DFT results

We ran r²SCAN+U shifted to the HSE06 gap on triclinic C16H12N4O22Rb2U in P-1, no. 2 and found that its onset of direct absorption at 1 per μm is 4.20 eV, its computed onset above band gap is 0.10 eV, its onset of direct absorption at 10 per μm is 4.61 eV, its direct absorption at 589 nm is 0.00 per μm and its efficiency of an ideal solar cell 0.5 μm thick by direct absorption is 0.0 %.